Relaxed structures from a DFT study of Cu on In's site at the In core of the 30° Shockley partial in InP (F-43m)

They can include metastable forms and reference structures, such as a clean host or a free molecule. Learned potentials proposed many of the starting structures, and made any amorphous part.

The defect in the dipole's cell (CuIn287P288), relaxed in r2SCAN:
576
Lattice="22.3452 -20.4671 0.9988 21.172 20.4671 -0.9253 0 0 16.707" pbc="T T T"
P 13.005 9.789 -0.399
P 27.515 9.775 -0.252
In 15.43 10.643 -0.278
In 29.913 10.633 -0.343
P 15.455 13.207 -0.267
P 17.897 6.388 -0.221
P 25.147 6.37 -0.184
In 20.317 7.227 -0.183
In 27.553 7.218 -0.242
P 20.284 9.783 -0.205
In 22.698 10.627 -0.199
P 22.697 13.185 -0.167
In 25.103 14.034 -0.2
In 17.88 14.052 -0.184
P 22.816 2.965 -0.093
In 17.973 3.836 -0.145
In 25.223 3.813 -0.114
P 17.949 16.611 -0.105
P 25.127 16.59 -0.121
In 20.373 17.475 -0.072
In 15.864 0.442 0.042
In 22.958 0.412 0.04
P 13.525 -0.48 0.144
P 18.299 -3.831 0.21
In 20.707 -2.984 0.178
In 27.995 -2.986 0.249
In 13.55 -3.036 0.295
P 30.526 -7.234 0.401
P 32.967 -3.749 0.382
In 11.177 -6.569 0.483
In 32.944 -6.322 0.494
P 11.227 -4.052 0.494
P 8.739 -7.29 0.618
In 6.344 -3.009 0.736
In 35.4 -2.919 0.829
P 6.388 -0.445 0.869
In 4.052 0.466 0.984
P 42.907 -0.43 1.069
In 40.494 0.425 1.101
P 35.591 -0.382 1.214
P 4.405 3 1.24
In 6.857 3.831 1.304
P 6.92 6.387 1.422
In 35.911 3.873 1.487
P 35.965 6.43 1.547
P 9.974 -0.638 1.633
In 9.358 7.203 1.621
P 11.893 2.921 1.721
P 33.502 3.129 1.677
In 31.15 7.277 1.702
P 31.132 9.826 1.732
In 11.793 10.671 1.671
P 14.245 6.382 1.77
P 28.765 6.382 1.841
P 16.651 9.79 1.82
In 26.313 10.624 1.844
In 14.305 3.826 1.851
In 28.837 3.82 1.902
P 21.528 6.376 1.914
In 16.669 7.232 1.855
In 23.941 7.22 1.905
P 23.905 9.777 1.887
In 19.072 10.636 1.879
P 19.086 13.196 1.907
P 26.304 13.181 1.875
In 21.501 14.047 1.928
P 31.242 -0.46 2.023
P 19.19 2.976 1.965
P 26.435 2.967 1.98
In 21.604 3.82 1.986
P 21.558 16.606 2.011
In 23.97 17.469 1.991
P 24.182 -0.443 2.135
In 12.245 0.409 2.146
In 19.36 0.426 2.147
In 26.583 0.413 2.107
In 21.918 -16.624 2.233
P 16.956 -0.425 2.192
P 19.509 -17.486 2.27
P 21.999 -14.065 2.328
In 24.415 -13.215 2.338
In 21.995 -6.393 2.344
P 21.93 -3.838 2.272
In 17.106 -2.979 2.304
In 24.344 -2.995 2.283
In 33.492 0.657 2.296
In 17.192 -13.196 2.387
P 24.442 -10.656 2.373
P 17.2 -10.64 2.422
In 19.608 -9.795 2.374
In 26.863 -9.811 2.421
P 26.854 -7.253 2.392
P 19.583 -7.238 2.36
In 14.753 -6.403 2.448
P 14.711 -3.846 2.41
P 29.231 -3.845 2.371
In 31.652 -2.954 2.407
In 29.276 -6.4 2.468
In 9.961 -3.104 2.477
P 31.726 -10.689 2.567
In 12.374 -9.817 2.565
P 12.357 -7.267 2.609
P 34.16 -7.222 2.608
In 7.534 -6.441 2.715
In 36.593 -6.395 2.817
P 7.558 -3.888 2.774
In 7.819 0.427 2.801
P 36.651 -3.836 2.896
In 39.096 -3.006 2.996
P 2.954 -0.437 3.086
In 0.56 0.435 3.128
P 39.354 -0.457 3.204
In 36.964 0.379 3.278
P 8.133 2.927 3.377
P 37.09 2.96 3.545
In 10.591 3.723 3.748
P 10.583 6.307 3.732
In 34.775 7.267 3.652
In 32.385 3.981 3.805
P 32.348 6.511 3.799
In 13 7.211 3.84
P 13.005 9.784 3.778
In 29.928 10.651 3.833
In 27.562 7.232 3.929
P 27.526 9.789 3.924
In 15.43 10.635 3.901
P 15.454 13.198 3.916
P 15.53 2.971 3.977
P 30.042 2.965 3.988
In 17.957 3.819 4.036
P 17.889 6.377 3.957
P 25.157 6.376 3.993
In 20.309 7.224 3.994
P 20.284 9.783 3.97
In 22.699 10.634 3.976
P 22.71 13.195 4.007
In 17.878 14.041 4
In 25.121 14.051 3.976
P 22.825 2.969 4.083
In 25.23 3.819 4.06
P 17.941 16.599 4.09
P 25.184 16.614 4.053
In 20.361 17.463 4.112
P 27.747 -0.453 4.237
P 20.595 -0.435 4.225
In 15.667 0.426 4.243
In 22.993 0.418 4.219
In 30.139 0.388 4.163
P 23.121 -17.476 4.318
In 25.543 -16.615 4.332
In 18.308 -16.628 4.371
P 25.625 -14.058 4.431
In 20.794 -13.209 4.422
P 23.208 -7.244 4.44
P 18.322 -3.838 4.385
P 25.566 -3.848 4.391
In 20.726 -2.988 4.356
In 27.987 -2.998 4.433
P 13.226 -0.435 4.372
P 18.386 -14.065 4.462
In 28.05 -13.212 4.502
P 28.089 -10.65 4.521
P 20.812 -10.649 4.46
In 16.002 -9.798 4.522
In 23.226 -9.801 4.458
P 15.977 -7.246 4.518
In 18.38 -6.393 4.451
In 25.628 -6.404 4.469
In 13.477 -2.986 4.477
P 13.603 -10.655 4.618
In 30.518 -9.8 4.635
P 30.532 -7.228 4.576
P 32.987 -3.733 4.556
In 11.114 -6.359 4.67
In 32.952 -6.317 4.667
P 11.058 -3.767 4.688
P 8.733 -7.261 4.796
In 6.429 -3.002 4.904
In 35.455 -2.974 4.998
P 6.725 -0.441 4.993
In 4.276 0.426 5.126
In 33.597 0.654 5.106
P 42.882 -0.444 5.271
In 40.497 0.431 5.329
P 35.847 -0.47 5.43
P 4.438 2.98 5.404
In 6.878 3.814 5.461
P 6.93 6.376 5.585
In 35.956 3.902 5.652
P 35.981 6.449 5.73
In 9.362 7.203 5.79
In 11.794 10.67 5.846
P 11.841 2.886 5.928
P 33.575 3.1 5.87
In 31.145 7.291 5.906
P 31.131 9.835 5.916
In 14.275 3.795 6.039
P 14.23 6.359 5.951
P 28.763 6.386 6.016
In 16.658 7.218 6.032
P 16.647 9.779 5.999
In 26.31 10.62 6.019
P 19.195 2.977 6.138
In 28.83 3.826 6.055
P 21.528 6.377 6.088
In 23.941 7.22 6.077
P 23.902 9.777 6.062
In 19.069 10.628 6.056
P 19.089 13.188 6.086
P 26.296 13.175 6.056
In 21.504 14.045 6.102
P 26.433 2.967 6.159
In 21.608 3.821 6.159
P 21.567 16.604 6.184
In 23.977 17.477 6.152
P 16.976 -0.434 6.29
P 24.179 -0.442 6.334
P 31.501 -0.372 6.251
In 19.373 0.426 6.285
In 26.576 0.414 6.32
P 19.511 -17.478 6.45
In 21.921 -16.615 6.414
P 21.999 -14.057 6.505
In 24.413 -13.2 6.516
P 24.446 -10.642 6.549
P 19.585 -7.233 6.545
In 21.998 -6.391 6.526
P 14.712 -3.855 6.536
P 21.934 -3.835 6.459
P 29.264 -3.819 6.543
In 17.105 -2.987 6.46
In 24.348 -2.994 6.467
In 17.212 -13.186 6.564
P 17.205 -10.632 6.607
In 19.614 -9.789 6.555
In 26.869 -9.798 6.6
P 26.868 -7.237 6.569
In 14.759 -6.411 6.604
In 29.293 -6.382 6.644
In 31.683 -2.907 6.582
In 12.104 0.402 6.566
P 31.727 -10.689 6.742
In 12.377 -9.824 6.698
P 12.361 -7.275 6.697
P 34.16 -7.222 6.784
In 7.527 -6.456 6.905
In 9.925 -3.102 6.916
In 36.597 -6.414 7.007
P 7.526 -3.907 6.995
P 36.656 -3.856 7.096
In 39.093 -3.001 7.189
P 2.993 -0.427 7.184
In 7.675 0.444 7.227
In 0.594 0.436 7.269
P 39.343 -0.449 7.43
In 36.973 0.463 7.511
P 8.088 2.963 7.578
P 9.929 -0.629 7.741
P 37.114 3.012 7.73
In 34.771 7.289 7.83
In 10.559 3.743 7.944
P 10.574 6.321 7.911
In 32.377 3.914 7.956
P 32.364 6.46 7.974
In 12.996 7.215 8.017
P 13.004 9.788 7.954
In 29.911 10.633 8.018
P 15.557 2.976 8.149
P 17.895 6.389 8.133
In 27.551 7.219 8.109
P 20.282 9.784 8.149
P 27.513 9.775 8.101
In 15.433 10.632 8.082
P 15.461 13.194 8.104
P 30.021 2.999 8.166
In 17.971 3.837 8.207
In 25.223 3.816 8.239
P 25.146 6.372 8.17
In 20.314 7.228 8.17
In 22.697 10.629 8.153
P 22.696 13.185 8.187
In 17.885 14.044 8.178
In 25.102 14.035 8.153
P 25.126 16.59 8.234
In 30.22 0.453 8.302
P 22.817 2.967 8.261
P 17.957 16.603 8.27
In 20.381 17.47 8.29
P 20.553 -0.428 8.409
P 27.832 -0.437 8.405
In 15.862 0.442 8.395
In 22.964 0.415 8.407
P 23.133 -17.474 8.49
In 25.556 -16.616 8.493
In 20.71 -2.981 8.533
P 13.523 -0.48 8.496
In 18.346 -16.613 8.562
P 18.397 -14.054 8.644
P 25.63 -14.058 8.597
In 20.805 -13.201 8.604
P 20.822 -10.643 8.638
In 23.235 -9.794 8.637
P 23.221 -7.236 8.617
In 18.367 -6.386 8.63
In 25.641 -6.392 8.646
P 18.301 -3.828 8.564
P 25.59 -3.834 8.568
In 13.549 -3.036 8.648
In 28.014 -2.989 8.61
In 28.058 -13.223 8.669
P 28.091 -10.657 8.695
In 15.989 -9.79 8.7
P 15.958 -7.233 8.699
P 32.968 -3.749 8.736
P 13.577 -10.623 8.796
In 30.517 -9.805 8.812
P 30.528 -7.23 8.755
In 11.176 -6.569 8.836
In 32.949 -6.334 8.848
P 11.226 -4.052 8.847
P 8.738 -7.29 8.974
In 6.343 -3.009 9.089
In 35.419 -2.998 9.175
P 6.388 -0.445 9.224
In 4.053 0.467 9.342
P 42.944 -0.438 9.448
In 40.548 0.431 9.519
P 35.734 -0.449 9.563
P 4.404 3.002 9.594
In 6.856 3.831 9.658
P 6.92 6.387 9.776
In 35.988 3.909 9.853
P 35.976 6.453 9.903
P 9.973 -0.638 9.984
In 9.358 7.203 9.975
In 11.793 10.67 10.025
In 33.577 0.67 10.087
P 11.892 2.92 10.074
P 33.565 3.16 10.081
P 14.244 6.382 10.123
In 31.154 7.27 10.078
P 31.135 9.819 10.09
In 14.303 3.826 10.204
P 28.764 6.389 10.194
In 16.669 7.23 10.212
P 16.651 9.788 10.182
P 23.903 9.779 10.24
In 19.072 10.634 10.237
In 26.311 10.626 10.196
P 26.304 13.182 10.227
P 19.186 2.977 10.317
P 26.433 2.966 10.332
In 21.6 3.823 10.337
In 28.824 3.833 10.263
P 21.525 6.378 10.266
In 23.937 7.223 10.257
P 19.088 13.192 10.269
In 21.503 14.044 10.286
In 23.972 17.467 10.349
P 21.561 16.602 10.374
P 16.952 -0.426 10.545
P 24.213 -0.435 10.493
P 31.384 -0.427 10.479
In 12.244 0.409 10.499
In 19.354 0.427 10.499
In 26.624 0.416 10.49
P 19.528 -17.477 10.641
In 21.937 -16.617 10.595
P 21.94 -3.831 10.625
In 24.355 -2.988 10.64
P 22.007 -14.058 10.685
In 17.211 -13.184 10.744
In 24.422 -13.207 10.693
P 24.449 -10.647 10.727
In 19.615 -9.788 10.728
P 19.589 -7.232 10.713
P 26.866 -7.239 10.747
In 22.002 -6.387 10.698
P 29.259 -3.821 10.732
In 17.105 -2.979 10.657
P 17.206 -10.631 10.776
In 26.87 -9.801 10.776
In 14.753 -6.404 10.801
In 29.289 -6.385 10.826
P 14.71 -3.847 10.763
In 9.961 -3.103 10.83
In 31.698 -2.976 10.803
P 31.725 -10.689 10.922
In 12.374 -9.819 10.918
P 12.357 -7.268 10.961
P 34.157 -7.223 10.966
In 7.532 -6.439 11.069
P 7.558 -3.886 11.127
In 36.59 -6.396 11.182
In 7.821 0.428 11.155
P 36.638 -3.837 11.276
In 39.081 -3.002 11.356
P 2.965 -0.439 11.45
In 0.574 0.435 11.507
P 39.301 -0.446 11.57
In 36.921 0.442 11.745
P 8.134 2.928 11.73
P 37.104 3.008 11.933
In 34.773 7.266 12.018
In 10.592 3.724 12.101
P 10.584 6.307 12.086
P 13.004 9.786 12.133
P 32.361 6.46 12.154
In 13.001 7.213 12.194
In 29.927 10.654 12.186
P 15.528 2.971 12.33
P 30.013 2.982 12.347
In 32.373 3.918 12.254
P 17.888 6.376 12.313
P 25.152 6.379 12.343
In 20.309 7.223 12.349
In 27.556 7.236 12.286
P 20.285 9.781 12.326
P 27.524 9.793 12.276
In 15.428 10.642 12.259
In 22.7 10.632 12.332
P 15.449 13.205 12.281
In 25.122 14.05 12.33
P 22.82 2.97 12.432
In 17.956 3.818 12.391
In 25.223 3.823 12.412
P 22.713 13.193 12.364
In 17.874 14.049 12.357
P 17.93 16.607 12.449
P 25.188 16.612 12.409
In 20.353 17.464 12.468
P 20.592 -0.436 12.572
P 27.839 -0.433 12.595
In 15.664 0.426 12.596
In 22.988 0.418 12.561
In 30.253 0.441 12.644
P 23.127 -17.475 12.682
In 18.329 -16.613 12.743
In 25.547 -16.614 12.69
P 18.322 -3.838 12.738
P 25.583 -3.836 12.744
In 20.726 -2.988 12.707
P 13.223 -0.435 12.725
P 18.393 -14.052 12.822
P 25.626 -14.057 12.786
In 20.8 -13.201 12.779
P 20.817 -10.641 12.815
In 23.232 -9.794 12.812
P 23.216 -7.236 12.794
In 18.38 -6.393 12.804
In 25.637 -6.393 12.825
In 13.476 -2.986 12.83
In 28.006 -2.983 12.801
In 28.051 -13.212 12.856
P 28.088 -10.65 12.875
In 16.001 -9.8 12.878
P 15.976 -7.247 12.872
P 30.527 -7.23 12.933
P 32.978 -3.751 12.94
P 13.6 -10.657 12.971
In 30.515 -9.8 12.99
In 11.114 -6.36 13.023
In 32.945 -6.322 13.03
P 11.058 -3.767 13.041
P 8.733 -7.259 13.148
In 6.431 -3.001 13.258
In 35.418 -2.873 13.345
P 6.733 -0.441 13.349
In 4.285 0.426 13.485
P 42.853 -0.442 13.629
P 35.455 -0.338 13.655
In 40.456 0.423 13.7
P 4.442 2.98 13.761
In 6.881 3.815 13.816
P 6.931 6.377 13.939
In 35.873 3.901 14.031
Cu 33.543 0.697 14.145
P 35.969 6.45 14.094
In 9.363 7.204 14.144
P 33.562 2.929 14.219
In 11.794 10.673 14.201
P 11.842 2.886 14.282
P 14.231 6.36 14.305
In 31.153 7.283 14.253
P 31.132 9.829 14.262
In 14.276 3.795 14.393
In 28.809 3.838 14.43
P 21.529 6.375 14.442
P 28.761 6.396 14.366
In 16.658 7.219 14.387
In 23.941 7.219 14.433
P 16.647 9.78 14.353
P 23.903 9.775 14.417
In 19.069 10.63 14.41
In 26.311 10.619 14.374
P 19.089 13.189 14.438
P 26.298 13.174 14.41
P 19.195 2.975 14.491
P 26.418 2.964 14.504
In 21.608 3.82 14.512
In 21.505 14.045 14.456
P 21.566 16.604 14.535
In 23.977 17.477 14.505
P 16.974 -0.435 14.642
In 19.371 0.425 14.634
In 26.568 0.408 14.644
P 24.17 -0.444 14.669
P 31.623 -0.327 14.656
P 19.509 -17.485 14.818
In 21.916 -16.617 14.775
P 21.931 -3.837 14.81
In 17.105 -2.987 14.813
In 24.346 -2.995 14.817
P 21.997 -14.059 14.862
In 17.199 -13.189 14.924
In 24.411 -13.201 14.871
P 24.444 -10.643 14.903
In 19.61 -9.791 14.909
P 19.583 -7.235 14.898
P 26.866 -7.239 14.924
In 21.996 -6.393 14.879
P 14.712 -3.856 14.889
P 29.267 -3.817 14.906
In 12.105 0.402 14.921
P 17.202 -10.634 14.962
In 26.867 -9.799 14.955
P 12.36 -7.276 15.05
In 14.759 -6.411 14.958
In 29.29 -6.376 15.002
In 31.677 -2.855 14.952
P 31.728 -10.689 15.095
In 12.375 -9.825 15.053
P 34.157 -7.223 15.141
In 7.527 -6.455 15.258
P 7.528 -3.906 15.349
In 9.927 -3.102 15.27
In 36.58 -6.368 15.354
P 36.618 -3.806 15.44
In 39.059 -2.977 15.536
P 2.989 -0.427 15.535
In 0.588 0.434 15.615
In 7.68 0.445 15.582
P 39.187 -0.419 15.749
In 36.739 0.445 15.767
P 8.09 2.964 15.932
P 9.932 -0.629 16.096
P 37.069 2.991 16.079
In 32.383 3.881 16.246
In 34.754 7.288 16.191
In 10.561 3.744 16.298
P 10.575 6.322 16.265
P 32.355 6.444 16.317
In 12.997 7.217 16.371
P 15.559 2.975 16.503
P 30.008 2.992 16.505
In 30.173 0.431 16.579
P 27.778 -0.442 16.734
P 23.133 -17.478 16.845
In 25.555 -16.617 16.848
P 20.548 -0.431 16.758
In 18.295 -16.628 16.91
P 25.574 -3.844 16.92
P 18.384 -14.066 16.997
P 25.628 -14.06 16.951
In 20.79 -13.21 16.957
In 28.057 -13.225 17.022
P 20.814 -10.651 16.992
P 28.089 -10.661 17.048
In 23.228 -9.802 16.991
P 23.213 -7.244 16.971
In 18.365 -6.388 16.983
In 25.631 -6.399 16.999
In 15.984 -9.792 17.055
P 15.957 -7.235 17.053
P 13.574 -10.622 17.152
In 30.515 -9.805 17.164
